Computed values

According to RPBE//rev-vdW-DF2, Al₃Ru₂ (I4/mmm, no. 139) (remark: not checked against measurements) has a harmonic ΔG of formation at 200 °C of -0.650 eV atom⁻¹, a harmonic ΔG of formation at 300 °C of -0.646 eV atom⁻¹ and a harmonic ΔG of formation at 400 °C of -0.641 eV atom⁻¹. At the RPBE//rev-vdW-DF2 level, fluorite-type H₂Nb (Fm3̄m, no. 225) (remark: not checked against measurements) shows a harmonic-phonon reaction free energy for formation from solid Nb and H₂ gas (200 °C, 1 bar) of 0.100 eV atom⁻¹, a harmonic-phonon reaction free energy for formation from solid Nb and H₂ gas (300 °C, 1 bar) of 0.149 eV atom⁻¹ and a harmonic-phonon reaction free energy for formation from solid Nb and H₂ gas (400 °C, 1 bar) of 0.199 eV atom⁻¹. At the r²SCAN+rVV10//rev-vdW-DF2 level, O₅Ti₃ (C2/m, no. 12) (remark: not checked against measurements) shows a harmonic-phonon reaction free energy for formation from solid Ti and O₂ gas (200 °C, 1 bar) of -2.993 eV atom⁻¹, a harmonic-phonon reaction free energy for formation from solid Ti and O₂ gas (300 °C, 1 bar) of -2.934 eV atom⁻¹ and a harmonic-phonon reaction free energy for formation from solid Ti and O₂ gas (400 °C, 1 bar) of -2.875 eV atom⁻¹. According to rev-vdW-DF2, P₂V (C2/m, no. 12) (remark: not checked against measurements) has a ΔGf(200 °C) in the harmonic approximation, relative to solid V and black P of -0.620 eV atom⁻¹, a ΔGf(300 °C) in the harmonic approximation, relative to solid V and black P of -0.613 eV atom⁻¹ and a ΔGf(400 °C) in the harmonic approximation, relative to solid V and black P of -0.605 eV atom⁻¹. At the optB88-vdW//rev-vdW-DF2 level, orthorhombic Co₂P (remark: not checked against measurements; a lower electronic state may exist) shows a ΔGf(200 °C) in the harmonic approximation, relative to solid Co and black P of -0.456 eV atom⁻¹, a ΔGf(300 °C) in the harmonic approximation, relative to solid Co and black P of -0.455 eV atom⁻¹ and a ΔGf(400 °C) in the harmonic approximation, relative to solid Co and black P of -0.453 eV atom⁻¹. At the rev-vdW-DF2 level, corundum (Al₂O₃) (remark: not checked against measurements) shows a harmonic-phonon reaction free energy for formation from solid Al and O₂ gas (200 °C, 1 bar) of -2.883 eV atom⁻¹, a harmonic-phonon reaction free energy for formation from solid Al and O₂ gas (300 °C, 1 bar) of -2.819 eV atom⁻¹ and a harmonic-phonon reaction free energy for formation from solid Al and O₂ gas (400 °C, 1 bar) of -2.756 eV atom⁻¹. At the r²SCAN+rVV10//rev-vdW-DF2 level, VZn3 (Pm-3m) (remark: not checked against measurements) shows a harmonic ΔG of formation at 200 °C of -0.054 eV atom⁻¹, a harmonic ΔG of formation at 300 °C of -0.045 eV atom⁻¹ and a harmonic ΔG of formation at 400 °C of -0.036 eV atom⁻¹. At the RPBE//rev-vdW-DF2 level, β-P₄Ru (P1̄, no. 2) (remark: not checked against measurements) shows a ΔGf(200 °C) in the harmonic approximation, relative to solid Ru and black P of -0.426 eV atom⁻¹, a ΔGf(300 °C) in the harmonic approximation, relative to solid Ru and black P of -0.420 eV atom⁻¹ and a ΔGf(400 °C) in the harmonic approximation, relative to solid Ru and black P of -0.414 eV atom⁻¹. At the r²SCAN+rVV10//rev-vdW-DF2 level, alpha-Cl₂Mo (remark: not checked against measurements) shows a harmonic-phonon reaction free energy for formation from solid Mo and Cl₂ gas (200 °C, 1 bar) of -0.917 eV atom⁻¹, a harmonic-phonon reaction free energy for formation from solid Mo and Cl₂ gas (300 °C, 1 bar) of -0.862 eV atom⁻¹ and a harmonic-phonon reaction free energy for formation from solid Mo and Cl₂ gas (400 °C, 1 bar) of -0.808 eV atom⁻¹. At the optB88-vdW//rev-vdW-DF2 level, B6O (R-3m) (remark: not checked against measurements) shows a formation free energy at 200 °C with harmonic phonons, referenced to α-boron and gaseous O₂ at 1 bar of -0.678 eV atom⁻¹, a formation free energy at 300 °C with harmonic phonons, referenced to α-boron and gaseous O₂ at 1 bar of -0.663 eV atom⁻¹ and a formation free energy at 400 °C with harmonic phonons, referenced to α-boron and gaseous O₂ at 1 bar of -0.648 eV atom⁻¹. At the r²SCAN+rVV10//rev-vdW-DF2 level, Hf₃P₂ (Pnma, no. 62) (remark: not checked against measurements) shows a ΔGf(200 °C) in the harmonic approximation, relative to solid Hf and black P of -1.261 eV atom⁻¹, a ΔGf(300 °C) in the harmonic approximation, relative to solid Hf and black P of -1.256 eV atom⁻¹ and a ΔGf(400 °C) in the harmonic approximation, relative to solid Hf and black P of -1.251 eV atom⁻¹. At the optB88-vdW//rev-vdW-DF2 level, Br₃Hf (P6₃/mcm, no. 193) (remark: not checked against measurements; has imaginary modes; open d shells are described poorly without a U) shows a harmonic-phonon reaction free energy for formation from solid Hf and Br₂ gas (200 °C, 1 bar) of -1.325 eV atom⁻¹, a harmonic-phonon reaction free energy for formation from solid Hf and Br₂ gas (300 °C, 1 bar) of -1.267 eV atom⁻¹ and a harmonic-phonon reaction free energy for formation from solid Hf and Br₂ gas (400 °C, 1 bar) of -1.210 eV atom⁻¹. At the rev-vdW-DF2 level, rock-salt HfN (Fm-3m) (remark: not checked against measurements) shows a harmonic-phonon reaction free energy for formation from solid Hf and N₂ gas (200 °C, 1 bar) of -1.624 eV atom⁻¹, a harmonic-phonon reaction free energy for formation from solid Hf and N₂ gas (300 °C, 1 bar) of -1.576 eV atom⁻¹ and a harmonic-phonon reaction free energy for formation from solid Hf and N₂ gas (400 °C, 1 bar) of -1.530 eV atom⁻¹. At the r²SCAN+rVV10//rev-vdW-DF2 level, HfI4 (C2/c) (remark: not checked against measurements; has imaginary modes) shows a harmonic-phonon reaction free energy for formation from solid Hf and I2 gas (200 °C, 1 bar) of -1.032 eV atom⁻¹, a harmonic-phonon reaction free energy for formation from solid Hf and I2 gas (300 °C, 1 bar) of -0.971 eV atom⁻¹ and a harmonic-phonon reaction free energy for formation from solid Hf and I2 gas (400 °C, 1 bar) of -0.912 eV atom⁻¹. According to optB88-vdW//rev-vdW-DF2, Hf₅Si₃ (P6₃/mcm, no. 193) (remark: not checked against measurements) has a harmonic ΔG of formation at 200 °C of -0.659 eV atom⁻¹, a harmonic ΔG of formation at 300 °C of -0.657 eV atom⁻¹ and a harmonic ΔG of formation at 400 °C of -0.654 eV atom⁻¹. According to RPBE//rev-vdW-DF2, V₄Zn₅ (I4/mmm, no. 139) (remark: not checked against measurements) has a harmonic ΔG of formation at 200 °C of -0.013 eV atom⁻¹, a harmonic ΔG of formation at 300 °C of -0.006 eV atom⁻¹ and a harmonic ΔG of formation at 400 °C of 0.000 eV atom⁻¹.